{"formula": "SrSiN2", "sg": "R-3m", "xc": "r²SCAN", "hole effective mass in the heaviest direction [mₑ]": 0.83, "energy separation to the next band at the valence band maximum [eV]": 1.06, "minimum same-k energy spacing from the lowest conduction band to the next near the conduction band minimum [eV]": 3.09, "minimum splitting between the top two valence bands near the VBM [eV]": 0.90}
{"formula": "MoO2F2·H2O", "sg": "P2_1/m", "xc": "r²SCAN", "highest zone-centre vibrational wavenumber excluding the longitudinal-optical (LO) shift [cm-1]": 3672, "frequency of the most intense Raman mode in the 700–1400 cm⁻¹ range [cm-1]": 824, "Raman scattering efficiency of the strongest peak in the 700–1400 cm⁻¹ range [10⁻⁹ per cm and steradian]": 815.0, "total Raman efficiency S_tot in the 700–1400 cm⁻¹ window without LO lines [10⁻⁹ per cm and steradian]": 948.0, "Raman area ratio A_peak/A_total (strongest peak within 700–1400 cm⁻¹ over full spectrum) [%]": 61}
{"formula": "Rb3TaSe4", "sg": "Pnma", "xc": "r²SCAN+rVV10 with independent particles and HSE06's gap, at long wavelengths", "static birefringence Δn (IPA)": 0.021, "independent-particle refractive index in the long-wavelength limit": 2.10}
{"formula": "SiH2", "sg": "Pnma", "xc": "the Bethe-Salpeter equation (on r²SCAN's bands)", "lowest singlet exciton binding energy from the Bethe–Salpeter equation [eV]": 0.752, "energy of the first bright exciton relative to the lowest singlet exciton [meV]": 7, "total oscillator strength of the lowest bright exciton [per nm³]": 10.48, "oscillator strength of the first bright exciton along its strongest polarization direction [per nm³]": 31.4, "singlet–triplet exchange splitting of the lowest exciton [meV]": 295.6}
{"formula": "Ca3In2N4", "sg": "C2/m", "xc": "r²SCAN", "remark": "without LO-TO splitting", "maximum zone-center phonon frequency (no LO-TO splitting) [cm-1]": 551}
{"formula": "AgSiBTe4", "sg": "I-4", "xc": "r²SCAN+rVV10", "calculated direct gap E_g^dir [eV]": 1.57}
{"formula": "WO2I2·H2O", "sg": "Pmn21", "xc": "r²SCAN+rVV10", "ΔE_f [eV atom⁻¹]": -1.21}
{"formula": "ZnBe2WN4", "sg": "Pc", "xc": "r²SCAN", "calculated E_g [eV]": 2.93}
{"formula": "PrTiN2", "sg": "Pmmn", "xc": "r²SCAN", "ΔE_f [eV atom⁻¹]": -1.69}
{"formula": "TiMoB4", "sg": "Immm", "xc": "PBEsol", "magnetization M [Bohr magnetons per atom]": 0.00}
{"formula": "NaMn2SbS", "sg": "P4mm", "xc": "HSE06", "calculated E_g [eV]": 1.34}
{"formula": "Ag2Cd", "sg": "Cmcm", "xc": "isotropic Eliashberg theory in PBEsol", "superconducting critical temperature T_c from the isotropic Eliashberg equations [K]": 0.0}